Simulation summary

Task: estimate the PBEsol result for a (10-10) slab of Mg2Ir3Sb (P-3m1) (3.8 Å film).
Answer: work function 3.85 eV

Task: estimate the mBEEF result for a (001) slab of alpha-RhBi2 (12.3 Å film).
Answer: work function 4.42 eV

Q: What does r2SCAN give for a (100) slab of CsVSe2 (C2/c) (10.5 Å film)?
A: The work function is 3.32 eV.

Q: What does r2SCAN give for a film with its surfaces parallel to the (111) planes of TaRh3 (about 11 Å thick)?
A: The work function is 4.99 eV.

Q: What does PBEsol give for a (100) slab of Zr4PtGa (I422) (13.3 Å film)?
A: The work function is 3.40 eV.

Q: What does PBEsol give for a film with its surfaces parallel to the (100) planes of Ag3Sn (about 9 Å thick ({11-20} on the underlying hexagonal axes), with Au for the outermost Ag)?
A: The work function is 4.67 eV.

Q: What does r2SCAN+D3(BJ)-ATM give for the (100) surface of Ca2Cu2Ga (Immm) (8.5 Å film)?
A: The work function is 3.13 eV.

Q: What does LDA give for a (001) slab of MoPt2 (Immm) (4.1 Å film)?
A: The work function is 5.66 eV.